Calculated properties

r2SCAN predicts that N1 O1 Sc6 Sn2 in Fm-3m, No. 225 has a Fermi-level density of states g(E<sub>F</sub>) in the presence of SOC of 0.73 per eV per atom.
r2SCAN+U predicts that Co3 Li4 Mn1 O16 P4 in Pm, No. 6 has an O 2p orbital occupancy per atom of 5.1 and a band center ε_2p − E<sub>VBM</sub> of occupied O states of -4.34 eV.
r2SCAN gives Ga5 Mg2 in I4/mmm, No. 139 a mean imaginary part of the interband dielectric function from 800 to 2500 nm of 44.
r2SCAN+rVV10 gives Br12 Sb2 Tl5 in C2/m, No. 12 a Tl 6s orbital occupancy per atom of 1.9, a band center ε_6s − E<sub>VBM</sub> of occupied Tl states of -4.35 eV, a Tl 6p orbital occupancy per atom of 0.9, a Sb 5s orbital occupancy per atom of 2.0, a band center ε_5s − E<sub>VBM</sub> of occupied Sb states of -8.56 eV and a Sb 5p orbital occupancy per atom of 2.1.